{"formula": "monoclinic copper titanium sulfide (Cu2TiS3)", "sg": "C2/m, #12", "xc": "r2SCAN", "electron density-of-states effective mass [m_e]": 2.6, "effective density of states at the conduction band edge at 300 K [per cm³]": 1e+20, "splitting between the lowest and second-lowest conduction bands [eV]": 0.39, "hole eff. mass [m_e]": 0.89, "effective hole mass for density of states calculations [m_e]": 1.8, "NV (300 K) [per cm³]": 6.3e+19}
{"formula": "monoclinic MgPbSi2O6", "sg": "C2/c, #15", "xc": "r2SCAN", "electron density-of-states effective mass [m_e]": 0.99, "effective density of states at the conduction band edge at 300 K [per cm³]": 2.5e+19, "splitting between the lowest and second-lowest conduction bands [eV]": 1.01, "hole eff. mass [m_e]": 1.8, "effective hole mass for density of states calculations [m_e]": 2.9, "NV (300 K) [per cm³]": 1.2e+20}
{"formula": "trigonal RbGaSe2O8", "sg": "P-3, #147", "xc": "r2SCAN", "electron density-of-states effective mass [m_e]": 0.60, "effective density of states at the conduction band edge at 300 K [per cm³]": 1.2e+19, "splitting between the lowest and second-lowest conduction bands [eV]": 1.25, "hole eff. mass [m_e]": 3.8, "effective hole mass for density of states calculations [m_e]": 5.9, "NV (300 K) [per cm³]": 3.6e+20}
{"formula": "monoclinic cerium yttrium indium telluride (CeY2In3Te6)", "sg": "C2/m, #12", "xc": "r2SCAN+rVV10", "electron density-of-states effective mass [m_e]": 7.4, "effective density of states at the conduction band edge at 300 K [per cm³]": 5e+20, "energy distance to the next-lowest conduction band with the same spin orientation [eV]": 0.00, "spin splitting between the conduction band edges [eV]": 0.09, "hole eff. mass [m_e]": 0.19, "effective hole mass for density of states calculations [m_e]": 0.12}
{"formula": "monoclinic V6O11F", "sg": "Pm, #6", "xc": "r2SCAN+U", "electron density-of-states effective mass [m_e]": 2.2, "effective density of states at the conduction band edge at 300 K [per cm³]": 8.1e+19, "energy distance to the next-lowest conduction band with the same spin orientation [eV]": 0.01, "spin splitting between the conduction band edges [eV]": 1.02, "hole eff. mass [m_e]": 1.3, "effective hole mass for density of states calculations [m_e]": 0.92}
{"formula": "monoclinic iron chromium oxide (Fe2Cr3O12)", "sg": "P21/c, #14", "xc": "r2SCAN+U", "electron density-of-states effective mass [m_e]": 12, "effective density of states at the conduction band edge at 300 K [per cm³]": 1.1e+21, "energy distance to the next-lowest conduction band with the same spin orientation [eV]": 0.00, "hole eff. mass [m_e]": 33, "effective hole mass for density of states calculations [m_e]": 15, "NV (300 K) [per cm³]": 1.4e+21}
{"formula": "Sr4MgSi2N6", "sg": "Fddd", "xc": "r2SCAN", "electron density-of-states effective mass [m_e]": 0.38, "effective density of states at the conduction band edge at 300 K [per cm³]": 6e+18, "splitting between the lowest and second-lowest conduction bands [eV]": 0.45, "hole eff. mass [m_e]": 1.8, "effective hole mass for density of states calculations [m_e]": 5.6, "NV (300 K) [per cm³]": 3.3e+20}
{"formula": "rhombohedral UCaO4", "xc": "r2SCAN", "electron density-of-states effective mass [m_e]": 14, "effective density of states at the conduction band edge at 300 K [per cm³]": 1.3e+21, "splitting between the lowest and second-lowest conduction bands [eV]": 0.09, "hole eff. mass [m_e]": 2.2, "effective hole mass for density of states calculations [m_e]": 7.7, "NV (300 K) [per cm³]": 5.3e+20}
{"formula": "orthorhombic bismuth vanadium oxide (Bi24V2O41)", "sg": "P222, #16", "xc": "r2SCAN", "electron density-of-states effective mass [m_e]": 1.1, "effective density of states at the conduction band edge at 300 K [per cm³]": 2.8e+19, "splitting between the lowest and second-lowest conduction bands [eV]": 0.09, "hole eff. mass [m_e]": 1.6, "effective hole mass for density of states calculations [m_e]": 2.7, "NV (300 K) [per cm³]": 1.1e+20}
{"formula": "rhombohedral potassium calcium plutonium oxide (KCa2PuO6)", "sg": "R3, #146", "xc": "r2SCAN", "electron density-of-states effective mass [m_e]": 28, "effective density of states at the conduction band edge at 300 K [per cm³]": 3.8e+21, "energy distance to the next-lowest conduction band with the same spin orientation [eV]": 0.00, "spin splitting between the conduction band edges [eV]": 0.17, "hole eff. mass [m_e]": 15, "effective hole mass for density of states calculations [m_e]": 7.0}
{"formula": "orthorhombic barium indium antimonide (BaIn2Sb4)", "sg": "Pnma, #62", "xc": "r2SCAN+rVV10", "electron density-of-states effective mass [m_e]": 0.52, "effective density of states at the conduction band edge at 300 K [per cm³]": 9.3e+18, "splitting between the lowest and second-lowest conduction bands [eV]": 0.00, "hole eff. mass [m_e]": 0.31, "effective hole mass for density of states calculations [m_e]": 0.29, "NV (300 K) [per cm³]": 3.8e+18}
{"formula": "rhombohedral CaTlSeI", "sg": "R3m, #160", "xc": "r2SCAN+rVV10", "electron density-of-states effective mass [m_e]": 3.2, "effective density of states at the conduction band edge at 300 K [per cm³]": 1.4e+20, "splitting between the lowest and second-lowest conduction bands [eV]": 0.77, "hole eff. mass [m_e]": 0.52, "effective hole mass for density of states calculations [m_e]": 0.58, "NV (300 K) [per cm³]": 1.1e+19}